{"formula": "bare Mo(110) slab", "case": "surface Mo atom (bonded to H and 10 Mo, and to C of the adsorbate; level with the adsorbate-free surface's top heavy atom; one of 2 alike) beside reacted NiCp2 (split into C10H9Ni (on Mo) and H (on Mo)), areal coverage of 0.89 per square nanometer", "xc": "r2SCAN ΔSCF on r2SCAN+rVV10 geometries", "remark": "its lab check passed, but had no case like this; other products may be lower", "Mo 3d5/2 core-level binding energy (CLBE, Fermi-level reference, aligned to one measured peak) [eV]": 227.70, "Mo 3d5/2 chemical shift referenced to the substrate's own Mo 3d5/2 line [eV]": -0.19, "ΔBE_initial(Mo 3d5/2) vs. substrate peak [eV]": -0.12, "screening component of the substrate-referenced molybdenum 3d5/2 binding-energy shift [eV]": -0.07}